Calculated properties

The reaction O-H* + Si2H6 → O-SiH2(SiH3)* + H2 on methylated amorphous SiO2 (a model of SiOCH), with 2.8 Si-CH3 and 1.4 OH per nm² (1.45 nm² cell, gas at 10 Pa) was studied in transition-state theory on rev-vdW-DF2//r2SCAN+rVV10 (remark: this method missed its lab check on sticking probabilities; one patch of a glass that a learned potential made; the slab may have a lower form), where its log10(net TOF / s⁻¹) at 150 °C, without competing reactions equals -13.3, its log10(net TOF / s⁻¹) at 250 °C, without competing reactions equals -10.7, its log10(net TOF / s⁻¹) at 350 °C, without competing reactions equals -8.9 and its log10(net TOF / s⁻¹) at 450 °C, without competing reactions equals -7.6.